First-principles data

hybrid DFT (HSE06) predicts that gallium substituting for boron (Ga_{B}) in LaNi₄B (#191) (1 in every 6 substituted) has a DOS within ~0.4 eV of E_F of 0.335 states/eV per atom.